| compound | symmetry | functional | computed minimum direct band gap [eV] | computed fundamental gap including spin–orbit effects [eV] | computed lowest direct bandgap including spin-orbit interaction [eV] |
|---|---|---|---|---|---|
| LiScTeS4 | Imma | HSE06 | 1.92 | 1.18 | 1.77 |